Simulation summary

According to HSE06+D3, antimonyl bromide (SbOBr) [P4/nmm] (+4.5% equibiaxial strain in (001)) has a calculated smallest valence-to-conduction band gap at the same k-point of 2.426 eV, a hole effective mass mh* harmonically averaged over directions of 0.810 mₑ, a strain energy Es of 39.06 meV atom⁻¹ and an average in-plane stress (tensile positive) of 6.567 GPa.